scandium-doped bulk AlN in the graphite-like hexagonal phase (sheets held planar, 41.7% doping on a cation basis, dopants filling neighboring sheets one by one), σ = 0, Al₂₈Sc₂₀N₄₈ supercell; GGA-PBEsol; unit-cell edge length a: 3.506 Å; c-axis length: 4.226 Å
amorphous In-Ga-Zn-O (In:Ga:Zn = 1:3:2), O atom (bonded to 1 In and 2 Ga at 1.82 to 2.16 Å), quenched structure 1, no defects; LAK on r2SCAN geometries (remark: such values missed their lab check; a learned potential made the glass); C_Q(¹⁷O): 3.62 MHz
amorphous In-Ga-Zn-O (In:Ga:Zn = 2:1:2), In atom (neighbours O at 2.08, 2.09, 2.10 and 2.10 Å; nearest metal Zn at 3.19 Å; 4.7 Å from the defect) at an O vacancy (charge +1; the missing O was bonded to 1 In, 1 Ga and 1 Zn; nearest metals Ga at 1.7 Å, Zn at 2.0 Å, In at 2.1 Å, In at 3.3 Å and Zn at 3.4 Å); r²SCAN (remark: a learned potential made the glass; the structure isn't a minimum in HSE06; this form is never the stable one in HSE06); s-orbital spin population in the atom's PAW sphere: 0.002 electrons; p-electron spin moment of the atom within its PAW sphere: 0.001 electrons; d-orbital spin population in the atom's PAW sphere: 0.001 electrons
a-Ta₂O₅ slab with 4.7 surface OH per nm², reaction [C6H5N]H* + Ru(EtCp)2 → [C6H5N]Ru(EtCp)* + EtCpH (Ru(EtCp)2 = bis(ethylcyclopentadienyl)ruthenium) at a full inhibitor layer of aniline (bound by aniline + OH* → C6H6N* + H2O; 3.9 per nm²), 1.27 nm² surface unit cell; rev-vdW-DF2//r2SCAN+rVV10 (remark: not checked against measurements; a spectator ligand has slipped on or left its metal; one patch of a glass that a learned potential made; the slab has a lower form); energy change of reaction from isolated reactants to adsorbed products: 2.60 eV
vanadium on W's site beside a vacancy of Se in free-standing monolayer 2H-WSe₂; HSE (remark: such sites, shapes and spins missed their lab check); μ_spin, net, at charge -1: 0.0 μB; minimum V–Se distance for defect charge -1: 2.43 Å; Bader partial charge on the V atom, cell charge -1: 1.23 e; μ_spin, net, at charge -2: 1 μB; minimum V–Se distance for defect charge -2: 2.46 Å; Bader partial charge on the V atom, cell charge -2: 1.25 e
interstitial H at the Σ5 (310)[001] symmetric tilt grain boundary in CsCl-type RuAl, 3.55 solute atoms per nm²; r²SCAN; closest H-Ru approach: 1.85 Å; net atomic charge of the H solute from Bader analysis: -0.26 e; change in grain boundary normal expansion with respect to the clean boundary: 0.11 Å
a-InGaZnO₄ cooled at a rate of 3 × 10¹² K/s, In atom (neighbours O at 2.13, 2.16, 2.18, 2.18 and 2.22 Å; nearest metal Ga at 3.10 Å; 2.36 Å from the defect) at an O vacancy (charge +1; the missing O was bonded to 3 In; nearest metals In at 1.8 Å, In at 2.3 Å, In at 2.4 Å, Ga at 2.9 Å and Ga at 3.5 Å); HSE06 on r2SCAN geometries (remark: not checked against measurements; a learned potential made the glass; it may ionize in a larger cell; this method's Ga and In couplings were 30 to 70% too small in two measured radicals; the isotropic part lacks core polarization; this form is never the stable one in HSE06); ¹¹⁵In Fermi contact hyperfine coupling: 211 MHz; smallest-magnitude principal value of the ¹¹⁵In hyperfine tensor: 204 MHz; A_mid(¹¹⁵In) (hyperfine principal value of intermediate magnitude): 204 MHz; ¹¹⁵In hyperfine coupling tensor principal component (largest in magnitude): 224 MHz
amorphous In-Zn mixed oxide with a molar In-to-Zn ratio of 1:1, O atom (bonded to 4 In; 3.99 Å from the defect) at interstitial H (charge +1; as a hydroxyl; nearest metals Zn at 2.2 Å, Zn at 2.3 Å, In at 2.4 Å, Zn at 2.8 Å and In at 2.9 Å); r²SCAN (remark: not checked against measurements; a learned potential made the glass; without the cell's charged background, about 0.2 eV higher per unit of positive charge; with the core hole its sign may differ); O 1s binding energy shift in the initial-state approximation, relative to the O mean in the pristine film: 0.22 eV; defect-induced initial-state shift in the O 1s binding energy of the same atom: 0.02 eV